First-principles data

[r2SCAN meta-GGA] a-InGaZnO4 (cooling rate 3 K/ps), O atom (neighbours Ga at 1.82 Å (which has 4 O), In at 2.14 Å (6 O), In at 2.22 Å (5 O), In at 2.62 Å (5 O); 2.41 Å from the defect) at an O vacancy holding one H (charge +1; as H on metal; the missing O was bonded to 2 In and 1 Ga; nearest metals Ga at 1.8 Å, In at 2.0 Å, In at 2.4 Å, Zn at 3.2 Å and Zn at 3.3 Å) (remark: not checked against measurements; a learned potential made the glass; without the cell's charged background, about 0.2 eV higher per unit of positive charge; with the core hole its sign may differ): initial-state ΔBE(O 1s) vs. the O mean in the defect-free film = 0.52 eV, O 1s BE shift (initial state only, same atom, defective minus pristine) = 0.62 eV